| formula | case | theory | remark | ΔHf (q = +1) [eV] | ΔHf (q = 0) [eV] | ΔHf (q = -1) [eV] |
|---|---|---|---|---|---|---|
| Ge on In's site near the interface of amorphous HfO2 on amorphous In3GaZn2O8 | 0.7 Å into the amorphous In3GaZn2O8 from interface 2, at a site bonded to 6 O, Fermi level at the VBM of amorphous In3GaZn2O8, against Ge and tetragonal In | HISS | one site in one model; a hybrid's energy for a metal is a doubtful reference; not checked against measurements | -2.44 | 1.98 | 5.31 |